Computed values

NbNi₃P₃ (space group #63) | r2SCAN+rVV10 | calculated VBM–CBM gap: 0.00 eV
Au₂P₂S₆ (space group #15) | LAK | formation energy: -0.23 eV atom⁻¹
Mn₂S₅Sc₂ (space group #8) | r2SCAN+rVV10 | formation energy: -1.71 eV atom⁻¹
Cu₃Ga₂In₃P₂S₆ (space group #112), (110) face | r2SCAN+rVV10 | surface energy γ: 0.95 J m⁻²
Ag₂O₃Sr₂ (space group #43) | r²SCAN | formation energy: -1.78 eV atom⁻¹
B₂BeC₃Mg₂ (space group #38) | HSE | calculated VBM–CBM gap: 0.00 eV
CuFeRh4O8 (space group F-43m) | r2SCAN+U | V/N: 11.0 Å³ per atom
CoPd₅ScTi (space group #123) | r²SCAN | theoretical density: 9.60 g/cm3 | energy above the lowest-energy combination of other phases: 30 meV/atom | cohesion energy: 4.91 eV atom⁻¹ | density of states at the Fermi level: 0.42 per eV per atom
Mo2SiO5 (space group P-62m) | r²SCAN | formation energy: -2.21 eV atom⁻¹
Ba₂Ru₂Sb₄Zn (space group #8) | r²SCAN | formation energy: -0.62 eV atom⁻¹
CaGeMn₂N₄ (space group #14) | r²SCAN | formation energy: -0.65 eV atom⁻¹
Cu3AlAs2 (space group Cm) | r2SCAN+rVV10 | V/N: 16.4 Å³ per atom
CoCrLaSi₂ (space group #129), (103) face | r²SCAN | WF: 3.67 eV
FeScGaAlN4 (space group P3m1) | r²SCAN | theoretical density: 4.71 g/cm3 | energy above the lowest-energy combination of other phases: 90 meV/atom | cohesion energy: 5.35 eV atom⁻¹ | density of states at the Fermi level: 0.20 per eV per atom
Ni2Ir2S5 (space group P63/mmc) | r2SCAN+rVV10 | V/N: 15.6 Å³ per atom
NaCl-type chromium arsenide | r2SCAN+rVV10 | total magnetic moment per atom: 1.51 μ_B/atom; vs experiment: CrAs (zincblende, F-43m): saturation moment per atom 1.5 μB (film, 300 K, epitaxial on GaAs(001), field in plane, SQUID magnetometry)